According to r2SCAN, a symmetric Σ11 (113)/[1-10] tilt boundary in FCC Al (remark: not checked against measurements) has a work of separation of 1.95 J/m².

At the r2SCAN level, the fcc Ir(001)/Ir(001) interface with 6.8 × 10¹⁴ Cl atoms/cm² between the two sides (listed from the bottom up, close-packed rows parallel) (remark: this method missed its lab check; an idealized interface; it has moments that may be an artifact; a lower structure may exist) shows a work of separation (at the weakest cut) of 2.01 J/m².